First-principles data

rhombohedral PaCsSe3 (space group #166) / HSE06 / computed energy band gap: 1.47 eV
cubic YAgCs2Br6 (space group #225) / HSE06 / computed energy band gap: 4.58 eV
rhombohedral NbNiF6 (space group #148) / PBE / computed energy band gap: 0.00 eV
rhombohedral Mg4Li6O7 (space group #166) / HSE06 / computed energy band gap: 6.69 eV
RbOH·H2O (space group P21) / HSE06+D3 / computed energy band gap: 6.11 eV
monoclinic LiBeF3 (lithium trifluoroberyllate) (space group #14) / r²SCAN0 / computed energy band gap: 12.20 eV
hexagonal PbCs3F5 (space group #186) / HSE06 / computed energy band gap: 5.82 eV
SeOCl2 (space group P-1) / r²SCAN+D4 / computed energy band gap: 3.24 eV
cubic PbYNa (space group #216) / r²SCANh / computed energy band gap: 1.30 eV
Ce2RuAl3 (space group P63/mmc) / r2SCAN / computed energy band gap: 0.00 eV
orthorhombic VSb (vanadium monoantimonide) (space group #62) / PBEsol / computed energy band gap: 0.00 eV
trigonal ScRb3As2O6 (space group #164) / HSE06 / computed energy band gap: 4.37 eV
triclinic P3H5F10 (space group #1) / HSE06 / computed energy band gap: 8.66 eV
triclinic NbMgLi3O5 (space group #2) / r²SCAN+U / computed energy band gap: 4.09 eV
monoclinic HfLuSbO6 (space group #13) / r²SCANh / computed energy band gap: 4.88 eV
Ca2PaSi6 (space group P-3m1) / r2SCAN / computed energy band gap: 0.00 eV
LaIrO3 (space group Pnma) / HSE06 / computed energy band gap: 2.30 eV
tetragonal BaRa2I6 (space group #139), start: r²SCAN / GW (G0W0@r²SCAN) / computed energy band gap: 5.75 eV
LuY2O4Br (space group R-3m) / HSE06 / computed energy band gap: 4.67 eV
orthorhombic TcRb2OF4 (space group #63) / r2SCAN / computed energy band gap: 1.77 eV
tetragonal BiCa2H (space group #122), spin-unpolarized / PBE / computed energy band gap: 0.44 eV
orthorhombic AlLaKF7 (space group #19) / r²SCANh / computed energy band gap: 8.79 eV
monoclinic FeSbS (space group #14) / HSE06 / computed energy band gap: 1.31 eV
orthorhombic CsS (space group #71) / HSE06 / computed energy band gap: 2.70 eV
tetragonal Be2ZnCdTe4 (space group #121) / r²SCAN+rVV10 / computed energy band gap: 1.98 eV
orthorhombic Pt3La4Ge2Te2 (space group #44) / PBE / computed energy band gap: 0.00 eV
RbScS2 (space group R-3m) / HSE06 / computed energy band gap: 2.81 eV
monoclinic AuTl2PSe4 (space group #11) / r²SCAN+rVV10 / computed energy band gap: 0.83 eV
Na2Zn(SeO4)2·2H2O (space group P-1) / HSE06 / computed energy band gap: 5.49 eV
tetragonal AlCuSiTe4 (space group #82) / HSE06 / computed energy band gap: 1.10 eV
TbAuBi (space group P63mc) / r2SCAN (remark: 4f levels left out) / computed energy band gap: 0.00 eV
Tl3Fe4F13 (space group I4/mmm) / HSE06 / computed energy band gap: 0.00 eV